Computed values

1. trigonal intermetallic PdAuBi2 (P-3m1, trigonal): r2SCAN meta-GGA net moment 0.00 μB/atom